Calculated properties

ordered InAs<sub>0.5</sub>Sb<sub>0.5</sub> in P3m1, neutral antimony-on-indium antisite (next to 1 As and 3 Sb), 36 atoms/cell by PBEsol -> calculated HOMO-LUMO energy gap ΔE<sub>HL</sub> 0.000 eV
2H-molybdenum disulfide in P6<sub>3</sub>/mmc, neutral molybdenum vacancy defect, biaxial ε<sub>∥</sub> = +2.4% on (0001), 24 atoms/cell by PBE+D3(BJ) -> mean radial shift ⟨Δr⟩ of the defect's first neighbours (negative if inward) 0.020 Å, largest atomic shift in the host crystal 0.048 Å
BaNbO<sub>3</sub> in Pm-3m by LDA -> mass per unit volume 6.991 g/cm^3, nearest-neighbor distance averaged over all atoms 2.189 Å, lattice constant a 4.043 Å, average distance from Ba to its 12 nearest neighbors 2.859 Å; vs lab value: a = 4.093 Å (perovskite, second of two samples, powder diffraction)
MgSnSSe in R3m, (11-20)-oriented surface, slab thickness = 3.9 Å by HSE06@PBE -> calculated E<sub>g</sub> (direct) 3.230 eV